With DD-PBE0 on HSE06 geometries, we obtain for a Ni dopant on a Ge site in rutile germanium dioxide (P42/mnm) (charge -1, spin 1/2, about D2h symmetry, nucleus: Ge with 6 O at 1.87 to 1.94 Å, 3.4 Å from the atom with the most spin, mean of 4 alike) a ⁷³Ge quadrupolar coupling constant of 14.9 MHz and a N↑ − N↓ in the atom's Voronoi cell of 0.001 electrons.